* amorphous Sn15Ge20As30Te35: r²SCAN with HSE06's shift (remark: a learned potential made the glass) refractive index at 1550 nm 4.729
* amorphous Sn14Ge50Sb5S31: r²SCAN with HSE06's shift (remark: a learned potential made the glass) refractive index at 1550 nm 4.353
* amorphous Ge20Ag18S62: r²SCAN with HSE06's shift (remark: a learned potential made the glass) refractive index at 1550 nm 2.403
* amorphous As23S77: r²SCAN with HSE06's shift (remark: a learned potential made the glass) refractive index at 1550 nm 2.271
* amorphous Ge16Sb9Se45S30: r²SCAN with HSE06's shift (remark: a learned potential made the glass) refractive index at 1550 nm 2.449
* amorphous As29Ge23Se39Te9: r²SCAN with HSE06's shift (remark: a learned potential made the glass) refractive index at 1550 nm 3.083
* amorphous Ge24Sb20Se56: r²SCAN with HSE06's shift (remark: a learned potential made the glass) refractive index at 1550 nm 3.155
* amorphous Ge15P15Te35Se35: r²SCAN with HSE06's shift (remark: a learned potential made the glass) refractive index at 1550 nm 3.187
* amorphous In11Ge25Si5Se59: r²SCAN with HSE06's shift (remark: a learned potential made the glass) refractive index at 1550 nm 2.776
* amorphous Ge39Si11S50: r²SCAN with HSE06's shift (remark: a learned potential made the glass) refractive index at 1550 nm 2.890
* amorphous Ge11Sn9Te80: r²SCAN with HSE06's shift (remark: a learned potential made the glass) refractive index at 1550 nm 4.834
* amorphous Ge6As44Te37S13: r²SCAN with HSE06's shift (remark: a learned potential made the glass) refractive index at 1550 nm 3.910
* amorphous Ge9Se41S50: r²SCAN with HSE06's shift (remark: a learned potential made the glass) refractive index at 1550 nm 2.273
* amorphous In11Sn7Se82: r²SCAN with HSE06's shift (remark: a learned potential made the glass) refractive index at 1550 nm 2.987
* amorphous Ge16Sb9Te25Se50: r²SCAN with HSE06's shift (remark: a learned potential made the glass) refractive index at 1550 nm 2.982
* amorphous Ga10Ge18Sb32S40: r²SCAN with HSE06's shift (remark: a learned potential made the glass) refractive index at 1550 nm 3.895
* amorphous As20Se80: r²SCAN with HSE06's shift (remark: a learned potential made the glass) refractive index at 1550 nm 2.728
* amorphous Ge15Sb51Se34: r²SCAN with HSE06's shift (remark: a learned potential made the glass) refractive index at 1550 nm 4.835
* amorphous Ge25Si5Sb11Se59: r²SCAN with HSE06's shift (remark: a learned potential made the glass) refractive index at 1550 nm 2.882
* amorphous Ge17As20Se63: r²SCAN with HSE06's shift (remark: a learned potential made the glass) refractive index at 1550 nm 2.621
* amorphous Ge49Sb20S31: r²SCAN with HSE06's shift (remark: a learned potential made the glass) refractive index at 1550 nm 4.434
* amorphous As25Sb15Te35Se25: r²SCAN with HSE06's shift (remark: a learned potential made the glass) refractive index at 1550 nm 3.889
* amorphous Ge12Sb26Se13S49: r²SCAN with HSE06's shift (remark: a learned potential made the glass) refractive index at 1550 nm 2.577
* amorphous Ge18Te82: r²SCAN with HSE06's shift (remark: a learned potential made the glass) refractive index at 1550 nm 4.425
* amorphous Ge29Si21In8Te42: r²SCAN with HSE06's shift (remark: a learned potential made the glass) refractive index at 1550 nm 4.248
* amorphous Sb45Se55: r²SCAN with HSE06's shift (remark: a learned potential made the glass) refractive index at 1550 nm 3.527
* amorphous Sb31Ge7S50Se12: r²SCAN with HSE06's shift (remark: a learned potential made the glass) refractive index at 1550 nm 2.633
* amorphous Ge5Te30Se65: r²SCAN with HSE06's shift (remark: a learned potential made the glass) refractive index at 1550 nm 3.531
* amorphous P15Se13S72: r²SCAN with HSE06's shift (remark: a learned potential made the glass) refractive index at 1550 nm 2.186
* amorphous Ga8Ge20Te56Se16: r²SCAN with HSE06's shift (remark: a learned potential made the glass) refractive index at 1550 nm 3.915
* amorphous Ge12Si15Te38Se35: r²SCAN with HSE06's shift (remark: a learned potential made the glass) refractive index at 1550 nm 2.920
* amorphous Ge43Te50Se7: r²SCAN with HSE06's shift (remark: a learned potential made the glass) refractive index at 1550 nm 4.733